Simulation summary

Calculations on Li$_2$AuTiN$_3$ [C2/m] with r2SCAN+D4 yield a magnetic moment of 0.00 μB per atom.
With r2SCAN+rVV10, we obtain for K$_2$Au$_3$BH$_4$ [P3] a width of the clear window above the lowest plasmon of 0.00 eV, a width of the hyperbolic range of photon energy of 1.85 eV, a chroma C* of 1, a lightness L* of 72, a redness a* of 0.00 and a yellowness b* of 1.